DFT results

| Compound | Space group | System | Method | Result |
|---|---|---|---|---|
| NaSi | C2/c | interstitial H | the study of a defect (r2SCAN, against HSE06's band edges) | defect formation energy E_f (EF at midgap, most favorable chemical potentials) 1.14 eV |
| YBi2O4I | P4/mmm | Pb on Bi's site | the study of a defect (r2SCAN, against HSE06's band edges, with one trapped carrier's self-interaction removed) | defect formation energy E_f (EF at midgap, most favorable chemical potentials) 0.31 eV |
| Ba2YAlPo5 | Cmc21 | hydrogen interstitial defect (H_i) | the study of a defect (r2SCAN, against HSE06's band edges) | defect formation energy E_f (EF at midgap, most favorable chemical potentials) 1.54 eV |
| BaCu2S2 | C2/m | hydrogen interstitial defect (H_i) | the study of a defect (r2SCAN, against HSE06's band edges) | defect formation energy E_f (EF at midgap, most favorable chemical potentials) 1.47 eV |
| Cs2ZnH4 | Pnma | barium-on-cesium substitution (Ba_Cs) | the study of a defect (r2SCAN, against HSE06's band edges, with one trapped carrier's self-interaction removed) | defect formation energy E_f (EF at midgap, most favorable chemical potentials) 1.03 eV |
| YInS2 | R-3m | hydrogen interstitial defect (H_i) | the study of a defect (r2SCAN+rVV10, against HSE06's band edges) | defect formation energy E_f (EF at midgap, most favorable chemical potentials) 1.45 eV |
| LaLuSe3 | Cmcm | hydrogen interstitial defect (H_i) | the study of a defect (r2SCAN+rVV10, against HSE06's band edges) | defect formation energy E_f (EF at midgap, most favorable chemical potentials) 1.38 eV |
| AsPSe3 | P21/c | interstitial H | the study of a defect (r2SCAN+rVV10, against HSE06's band edges) | defect formation energy E_f (EF at midgap, most favorable chemical potentials) 1.44 eV |
| PoO2 | Fm-3m | bismuth-on-polonium substitution (Bi_Po) | the study of a defect (r2SCAN, against HSE06's band edges) | defect formation energy E_f (EF at midgap, most favorable chemical potentials) 0.54 eV |
| α-Pb3V2O8 | - | thallium-on-lead substitution (Tl_Pb) | the study of a defect (r2SCAN, against HSE06's band edges) | defect formation energy E_f (EF at midgap, most favorable chemical potentials) 0.24 eV |
| KSbO2 | C2/c | interstitial H | the study of a defect (r2SCAN, against HSE06's band edges) | defect formation energy E_f (EF at midgap, most favorable chemical potentials) 1.14 eV |
| KAcSiSe4 | P21 | interstitial H | the study of a defect (r2SCAN+rVV10, against HSE06's band edges) | defect formation energy E_f (EF at midgap, most favorable chemical potentials) 1.86 eV; E_f(H_i⁺, EF = E_VBM) 0.34 eV |
| CdZn3Se4 | P-43m | lithium-on-zinc substitution (Li_Zn) | the study of a defect (r2SCAN, against HSE06's band edges, with one trapped carrier's self-interaction removed) | defect formation energy E_f (EF at midgap, most favorable chemical potentials) 0.08 eV |
| ZnBeS2 | R3m | phosphorus-on-sulfur substitution (P_S) | the study of a defect (r2SCAN+rVV10, against HSE06's band edges, with one trapped carrier's self-interaction removed) | defect formation energy E_f (EF at midgap, most favorable chemical potentials) 0.42 eV |
| InAlS3 | Cc | hydrogen interstitial defect (H_i) | the study of a defect (r2SCAN, against HSE06's band edges) | defect formation energy E_f (EF at midgap, most favorable chemical potentials) 0.99 eV |
| CdBrCl | Pna21 | hydrogen interstitial defect (H_i) | the study of a defect (r2SCAN+rVV10, against HSE06's band edges) | defect formation energy E_f (EF at midgap, most favorable chemical potentials) 0.71 eV |